Computed values

crystal, symmetry, system, method, remark, result
OH-terminated amorphous Al2O3 (7.2 OH nm⁻²), -, "reaction O-H* + AsH3 → O-AsH2* + H2, 1.11 nm² cell, gas at 10 Pa", transition-state theory on ωB97M-V//r2SCAN+rVV10, "r2SCAN+rVV10 missed its lab check on sticking probabilities; a lower path may exist; a product has no bond to the surface, and might desorb; includes a surface proton's move; one patch of a glass that a learned potential made; the slab has a lower form", log10(k_rev/s⁻¹) at 250 °C -3.0
gas-phase dissociative ionization e⁻ + AlMe3(SMe2) → AlMe3⁺ + Me2S + 2 e⁻, -, -, B2GP-PLYP-D3(BJ)//ωB97X-D3(BJ), not checked against measurements, 0 K thermochemical limit for the reaction 9.59 eV
2-atom bismuth nucleus on clean θ-TaN(0001) (Ta-terminated), -, lowest heaped or upright form, DFT-PBEsol, -, shortest Bi-Bi internuclear distance in the cluster 2.71 Å; nearest-neighbor distance to a surface Ta atom 2.91 Å; Q_Bader of the cluster -0.27 e; net Hirshfeld spin moment of the cluster 0.0 μB; cluster–substrate binding energy excluding the relaxation of the detached cluster (positive = bound) 2.36 eV
"hydroxylated monoclinic ZrO2(-111), with 4.5 bridging OH per nm², after replacing 1.5 OH per nm² by Br", -, "reaction OH(surface) + HBr(g) → Br(surface) + H2O(g), 1.33 nm² cell", rev-vdW-DF2//r2SCAN+rVV10, not checked against measurements, "avg. reaction energy, zero to current coverage -0.64 eV; interval-averaged reaction energy (coverage from 0.8/nm² to the current coverage) -0.61 eV"
L12 Al3Sc, Pm-3m, Ge on Al's site, DFT-PBEsol, not checked against measurements, "Ω_rel -0.8 Å³; min. slope of formation energy vs. (001) in-plane biaxial tensile strain across orientational variants of the defect 1 meV/%; biaxial strain coefficient of the defect formation energy ((001) plane, tensile positive), highest value over all orientations 21 meV/%; dE_f/dε for uniaxial stress ∥ [100] (ε > 0 in tension, min. over orientations) -8 meV/%; highest slope of formation energy vs. tensile strain among defect orientations, uniaxial stress along [100] 9 meV/%"
amorphous indium zinc oxide with an atomic In:Zn ratio of 1:2, -, "Zn atom (bonded to 5 O; 2.75 Å from the defect) at interstitial H (charge +1; as a hydroxyl; nearest metals Zn at 2.4 Å, Zn at 2.6 Å, Zn at 2.6 Å, In at 2.7 Å and Zn at 2.8 Å)", DFT (r2SCAN), "not checked against measurements; a learned potential made the glass; without the cell's charged background, about 0.2 eV higher per unit of positive charge; with the core hole its sign may differ", "Zn 1s binding energy shift without final-state effects, relative to the Zn average in the defect-free film 0.14 eV; initial-state chemical shift of the Zn 1s XPS binding energy from the same atom's defect-free value 0.27 eV"
Ru_3 cluster on H-terminated Si0.5Ge0.5(100)-(2×1) (one H per dimer atom), -, "lowest form found, including any reaction with the surface", r2SCAN+rVV10, "this method missed its lab check; may include a change of the surface itself; an atom lies within the surface; it reacts with the surface, and a lower structure may well be missing", formation energy per atom relative to the bulk metal 1.57 eV; Eb = (E_slab + n E_atom − E_cluster/slab)/n 5.10 eV
two-layer heterostack of H-MoSTe atop WSe2 with an AbA CbC stacking sequence and Te below and S above the upper layer's Mo plane, -, "sites lettered from the bottom, anions in capitals, strained to a common lattice", rev-vdW-DF2, not checked against measurements, potential step ΔV (upper minus lower vacuum) -1343.0 mV; interlayer shear mode frequency in the rigid-layer approximation 8.2 cm^-1; LB mode frequency (rigid-layer approximation) 24.7 cm^-1
O interstitial in amorphous InGaZnO4, -, "at a site where it rests at charge 0 as a peroxide ion, with O bonded to Zn at 2.05 Å, Ga at 2.07 Å, and O bonded to Ga at 1.95 Å, Zn at 2.10 Å, In at 2.28 Å, Fermi level at the conduction band minimum, against ½O2", HISS, "a learned potential made the glass; not checked against measurements, and a related check on crystals missed; one site in one model", defect formation energy E^f[X^q] for q = 0 1.09 eV; defect formation energy E^f[X^q] for q = -2 -2.05 eV
aqueous equilibrium [Ni(H2O)6]²⁺ + C10H12N2O8⁴⁻ ⇌ [Ni(C10H12N2O8)(H2O)]²⁻ + 5 H2O, -, "ligand, in any protonation state: ethylenediaminetetraacetate", r2SCAN-D4/SMD//B3LYP-D4 with 12 explicit outer waters, the same calculation in ωB97M-V/SMD missed its lab check; the method's mean absolute error on like measurements is 1.9 log units; a species may have a lower form, binding constant expressed as log10 K at 25 °C 37.1
gas-phase dissociative ionization e⁻ + HfF(NMe2)2 → HfF(NMe2) + NMe2⁺ + 2 e⁻, -, -, r2SCAN-D4//ωB97X-D3(BJ), "not checked against measurements; a ground state's spin is unsure; the ion is taken intact, though it has a lower isomer", 0 K thermochemical limit for the reaction 12.70 eV
Q³ α-cristobalite SiO2(101) surface (4.9 SiOH nm⁻²), -, "band of the Zr-Cl stretch of Cl bonded to Zr (mixed with the skeletal bend at Hf bonded to five O; one mode per cell) at the reacting site after the step Hf-O-H* + ZrCl4 → Hf-O-ZrCl3* + HCl (earlier: HfCl4 binds at O-H and loses Cl as HCl, then H2O replaces the grafted group's Cl with OH, releasing HCl (three times)), 1.6 nm² cell", DFT-PBEsol, "such values missed their lab check in r2SCAN+rVV10; the product may have lower forms; less sure, as it couples to atoms that were held", ν̃_harm 300 cm^-1
Si2N2O, Cmc21, "substitutional fluorine impurity at the oxygen site neighboring an oxygen-on-nitrogen antisite, charge 0, atom: F with 1 Si at 1.64 Å, part of the defect", DFT (r2SCAN), -, QTAIM atomic charge of F in the ground state -0.88 e
a Si dangling bond (backed by two Si and one O) near the interface of SiO2 on Si(001), -, "1.2 Å into the Si from interface 1, total charge 0, reaction: Si-H + H2O → Si-OH + H2", r2SCAN + transition-state theory with a kT/h prefactor, one path at one site in one model; the products have a lower arrangement; not checked against measurements, zero-point-corrected log10 of the reverse reaction rate in s⁻¹ at 125 °C -0.7; zero-point-corrected log10 of the reverse reaction rate in s⁻¹ at 400 °C 5.1
S vacancy with added 2 F near the interface of amorphous SiO2 on monolayer MoS2, -, 1.5 Å into the monolayer MoS2 from interface 1, HISS, one site in one model; a metastable level in HSE06; the same calculation in HSE06 missed its lab check, +2/+1 transition energy above the valence-band top of single-layer MoS2 0.32 eV
porous organosilicate glass (SiCOH) with two methyl groups to three Si (modelled as Si27C18O45H54), -, "reaction Si-O + H2O → Si-OH + H-O of one molecule with one Si-O bond, at one 1.61 Å bond picked for a low transition state, with the attacked Si bonded to 4 O, and the leaving O to 2 Si at an angle of 133° to the bond, before the molecule comes", r2SCAN+rVV10, the glass is a bond-switching model, net atomic charge on the attacked Si (Bader) 3.26 e; QTAIM charge of the leaving O atom -1.63 e
CuAu-ordered GaAlAs2, P-4m2, "interstitial K, an ordered alloy", DFT (r2SCAN), this charge state isn't settled, dNN(K–As) at q = -1 2.85 Å
"Cr–Au pair (neutral atoms, isolated)", -, "lowest electronic state found, relative to the separate atoms", scalar-relativistic r2SCAN, not checked against measurements, interaction potential at an internuclear distance of 2.2 Å -1.923 eV
Ru, P63/mmc, "As solute atom at an Ru lattice site, coherent TB on (10-12),", DFT (r2SCAN), not checked against measurements; the reference site may not be converged, "ΔE_seg (smaller-volume site in the fault plane, negative = segregation favored) -1.060 eV"
YF3 bulk phase, Pnma, etch reaction YF3(s) + 3 Hacac(g) → Y(acac)3(g) + 3 HF(g), HSE06-D3(BJ)//r2SCAN+rVV10, only r2SCAN+rVV10 has a lab check's verdict, overall ΔE per removed atom 3.05 eV
B at the fcc Ir Σ5 (310)[001] symmetric tilt GB, -, one solute atom per 0.94 nm², DFT (r2SCAN), only its sign was checked against measurements, "change in Griffith work of interfacial separation per solute atom (Rice-Wang, negative if embrittling), solute kept at the site where cleavage finds it -0.29 eV; change in ideal work of separation per area, solute remaining where cleavage leaves it -0.05 J/m2"
diamond-cubic Ge, Fd-3m, "Au on Ge's site, net spin 0 μB at charge +1 and 1 μB at charge 0", DD-r2SCAN, the spin is unsure; depends on the cell's size; such values missed their lab check, "vertical luminescence energy for conduction-band electron capture, initial defect charge +1 0.58 eV; vertical excitation energy from the defect level to the CBM, initial charge state 0 0.65 eV; vertical PL energy, valence band hole captured by the defect at q = 0 0.06 eV; vertical optical ionization energy, hole to the valence band, initial charge state +1 0.13 eV"
V_O with added Cl near the a-SiO2/a-InGaZnO4 interface (model 2), -, 1.3 Å into the amorphous InGaZnO4 from interface 2, HISS, one site in one model; a lower structure may be missing; not checked against measurements, "ΔE_pass relative to Cl2 molecules, EF at mid-gap of a-InGaZnO4 (negative = exothermic) -0.62 eV; defect passivation energy using HCl precursor, 1/2 H2 released, mid-gap Fermi level of amorphous InGaZnO4 (negative = energy released) 0.40 eV"
elementary step TiF4* + AlCl3* → AlCl3F* + TiF3* on Al-terminated Al3Ti(110), -, -, rev-vdW-DF2, this method puts whole depositions too far uphill, ΔE of reaction with adsorbates at infinite separation 0.87 eV
amorphous indium zinc oxide with an atomic In:Zn ratio of 1:1, -, "In atom (neighbours O at 2.12, 2.12, 2.13 and 2.24 Å; nearest metal Zn at 3.02 Å; 2.12 Å from the defect) with the most spin in its sphere at an O vacancy (charge +1; the missing O was bonded to 4 In; nearest metals In at 2.1 Å, In at 2.3 Å, In at 2.4 Å, In at 2.4 Å and Zn at 3.3 Å)", LAK on r2SCAN geometries, a learned potential made the glass; it may ionize in a larger cell; this form is never the stable one in HSE06, s contribution to the local spin moment in the PAW sphere 0.063 electrons; p-electron spin moment of the atom within its PAW sphere 0.039 electrons; d-projected spin population within the atomic PAW sphere 0.003 electrons
the reaction Pt(cod)* → Pt* + cod* on Si-terminated PtSi(011) (axes b < a < c), -, "cod: 1,5-cyclooctadiene", r2SCAN+rVV10//rev-vdW-DF2, this method puts whole depositions too far uphill, ΔE of reaction with adsorbates at infinite separation 0.57 eV
CH4N2O binding to [Ga(H2O)6]³⁺ in water (giving [Ga(CH4N2O)(H2O)5]³⁺ + H2O), -, "ligand, in any protonation state: urea", DLPNO-CCSD(T)/CBS//B3LYP-D4 plus ωB97M-V/SMD solvation with no outer waters, the same calculation in ωB97M-V/SMD missed its lab check; the method's mean absolute error on like measurements is 9.5 log units, binding constant expressed as log10 K at 25 °C 2.8
bare (110) face of tungsten, -, "inhibitor layer of methoxytrimethylsilane (bound by SiMe3(OMe) → SiC4H11O* + ½ H2), 1.48 nm² cell, 0.7 molecules per nm²", r2SCAN+rVV10, -, "mean C–W bond distance between adsorbate and surface 2.37 Å; mean O–W bond distance between adsorbate and surface 2.25 Å; mean Bader charge summed over the atoms of a molecule's largest adsorbed fragment -0.61 e; change in the surface-normal dipole moment per cell compared with the uninhibited surface, positive if its positive end is on the vacuum side 0.85 e Å"
InMe3/Al(111) adsorption system with no coadsorbates, -, "coverage 0.91 per nm², intact", rev-vdW-DF2, "the same calculation in r2SCAN+rVV10 missed its lab check; at best metastable, as a reacted form is lower in r2SCAN+rVV10", "E_slab+ads − E_slab − E_ads,free -0.73 eV"
the gas-phase dissociative ionization e⁻ + SiMe2(iBu) → SiMe(iBu)⁺ + CH3 + 2 e⁻, -, -, r2SCAN-D4//ωB97X-D3(BJ), not checked against measurements, 0 K thermochemical limit for the reaction 9.87 eV
gaseous AlF3(CO)⁺, -, "doublet, in loosely held pieces, cation of: carbonyltrifluoroaluminium", ωB97X-D3(BJ), DFT may falsely share the charge between the ion's pieces, shortest d(Al–F) 1.612 Å; R_Al–C 3.120 Å
scission of chemisorbed Nb(CH3NCH2) into adsorbed Nb and adsorbed CH3NCH2 on Si-terminated NbSi2(10-12), -, -, optB88-vdW//rev-vdW-DF2, the same calculation in rev-vdW-DF2 missed its lab check; the surface itself rearranges, Ea from the adsorbed reactant 1.19 eV